Compound  Space group  Case  lab value  Theory  Calculated widest band gap in the vicinity of the Fermi level [eV]  Calculated electronic gap between occupied and empty levels [eV]
ordered CdS$_{0.8}$Te$_{0.2}$  I$\bar{4}$m2, tetragonal  Br$_{\mathrm{Te}}$, 1 in every 5 substituted  CdS0.8Te0.2 (alloy): optical gap = 2.0 eV (film, direct allowed transition, Tauc plot)  HSE06 hybrid DFT  1.540  0.000